{"compound": "SnF₂Br₂", "space_group": "Cmmm, no. 65", "system": "-1.2% biaxial strain in the (010) plane", "method": "GLLB-SC", "remark": "doubtful", "directionally averaged hole effective mass (harmonic mean) [m0]": 3.085}
{"compound": "Si₂GeO₆", "space_group": "C222, no. 21", "system": "+2.25% biaxial strain in the (001) plane", "method": "DFT (PBEsol)", "remark": "doubtful", "directionally averaged hole effective mass (harmonic mean) [m0]": 2.829, "E_strained − E_unstrained [meV atom⁻¹]": 5.017}
{"compound": "AsAl₂BN₄", "space_group": "Cm, no. 8", "method": "r²SCAN+rVV10", "directionally averaged hole effective mass (harmonic mean) [m0]": 1.039}
{"compound": "Cd₂SnGeO₆", "space_group": "R3, no. 146", "method": "r2SCAN meta-GGA", "directionally averaged hole effective mass (harmonic mean) [m0]": 2.035}
{"compound": "In₂AlPAs₂", "space_group": "Imm2, no. 44", "system": "+4.5% shear strain between [010] and [001]", "method": "TASK", "directionally averaged hole effective mass (harmonic mean) [m0]": 0.228}
{"compound": "LaLuSi₂O₇", "space_group": "C2, no. 5", "method": "vdW-DF-cx", "remark": "doubtful", "directionally averaged hole effective mass (harmonic mean) [m0]": 1.918}
{"compound": "In₂GeSiO₇", "space_group": "Cm, no. 8", "method": "r2SCAN meta-GGA", "remark": "doubtful", "directionally averaged hole effective mass (harmonic mean) [m0]": 1.867}
{"compound": "K₆MgTe₄", "space_group": "P6₃mc, no. 186", "method": "DFT (PBE)", "directionally averaged hole effective mass (harmonic mean) [m0]": 0.853}
{"compound": "Ga₄Al₂PAs₅", "space_group": "Cm, no. 8", "system": "+1.5% biaxial strain in the (100) plane", "method": "r2SCAN meta-GGA", "directionally averaged hole effective mass (harmonic mean) [m0]": 0.186}
{"compound": "Cs₃TaO₈", "space_group": "I4̄2m, no. 121", "system": "+3% biaxial strain in the (110) plane", "method": "DFT-LDA", "remark": "doubtful", "directionally averaged hole effective mass (harmonic mean) [m0]": 3.621}
{"compound": "MgHg3Zn4S8", "space_group": "Pm", "system": "+2.25% uniaxial strain along [100]", "method": "DFT-LDA", "directionally averaged hole effective mass (harmonic mean) [m0]": 0.255}
{"compound": "potassium tantalum oxide (KTaO₃)", "space_group": "Pm3̄m, no. 221", "system": "-3% biaxial strain in the (001) plane", "method": "DFT (PBE)", "remark": "doubtful", "directionally averaged hole effective mass (harmonic mean) [m0]": 1.470}